Simulation summary

Q: What does GGA-PBEsol give for a B_N center in Ti₄C₃N (space group R3̄m, no. 166) (1 out of 4)?
A: The energy of substitution is 2.92 eV.

Task: estimate the revPBE result for a Si_Ga center in Cu₂GaAlO₄ (space group P3̄m1, no. 164) (1 out of 4) (remark: doubtful: it includes the strain energy of another functional's geometry).
Answer: energy of substitution -0.45 eV

Task: estimate the PET-OMat-S (machine-learned potential) result for a Sr_Ba center in KBa₄Sb₃O (space group Fmmm, no. 69) (1 out of 16).
Answer: energy of substitution 0.05 eV

Q: What does MACE-MPA-0 (machine-learned potential) give for a Br_S center in a sheet of MoS₂ (1 out of 24)?
A: The energy of substitution is 0.65 eV.

Task: estimate the GGA-PBE result for a S_N center in willemite-II Si₃N₄ (1 out of 16) (remark: doubtful).
Answer: energy of substitution 4.86 eV

Task: estimate the GGA-PBEsol result for a N_O center (next to 6 Mg) in Mg₆CdZnO₈ (space group P4/mmm, no. 123) (1 out of 16).
Answer: energy of substitution 5.41 eV

Q: What does DFT-LDA give for a N_O center (next to 1 Ir) in Ba₂IrO₄ (space group I4/mmm, no. 139) (1 out of 20)?
A: The energy of substitution is 4.02 eV.

Task: estimate the AM05 result for Ga substituting for In in corundum-type In2O3 (space group R-3c) (1 in 12) (remark: doubtful: it includes the strain energy of another functional's geometry).
Answer: energy of substitution -0.42 eV

Task: estimate the MACE-MPA-0 (machine-learned potential) result for an Au_Mn center in NiAs-type MnSe (space group P6₃/mmc, no. 194) (1 out of 18).
Answer: energy of substitution 0.92 eV

Task: estimate the GGA-PBEsol result for In substituting for Si in Y5Si3 (space group P63/mcm) (1 in 12).
Answer: energy of substitution 1.03 eV

Q: What does r2SCAN+rVV10 give for Pb substituting for Bi (next to 4 Se and 2 Te) in BiSbSeTe2 (space group P1) (1 in 6)?
A: The energy of substitution is -0.07 eV.

Task: estimate the GGA-PBEsol result for an O_P center (next to 1 Si and 3 Zn) in ZnSiP₂ (space group R3m, no. 160) (1 out of 14).
Answer: energy of substitution -2.76 eV

Q: What does BLYP give for a Bi_Mg center in MgAl₂HfO₆ (space group Imm2, no. 44) (1 out of 4) (remark: doubtful: it includes the strain energy of another functional's geometry)?
A: The energy of substitution is 6.77 eV.

Task: estimate the vdW-DF-C09 result for a Bi_W center (site 1 of 2) in NbW₂MoS₈ (space group P3m1, no. 156) (1 out of 6) (remark: doubtful: it includes the strain energy of another functional's geometry).
Answer: energy of substitution 5.55 eV

Q: What does PET-OMat-S (machine-learned potential) give for a Zn_Cu center in tetragonal CuZr₂ (1 out of 9)?
A: The energy of substitution is -0.13 eV.

Q: What does GGA-PBE give for N substituting for O (next to 2 Nb) in ZrNbO4 (space group P-4m2) (1 in 16)?
A: The energy of substitution is 2.02 eV.